First-principles data

r2SCAN on HSE06 geometries predicts that the yttrium-vacancy pair (YZr–VO) in ordered Hf0.5Zr0.5O2 in Pc (polar o-phase, (001) planes stacked Hf/Zr/Hf/Zr, q = 0, spin state S = 1/2, O site with a first shell of 1 Hf + 2 Zr at d_avg = 2.11 Å, local symmetry ~C1) has a total hafnium spin population of 0.26 electrons, a total oxygen spin population of 0.35 electrons, a total yttrium spin population of 0.20 electrons and a total zirconium spin population of 0.19 electrons.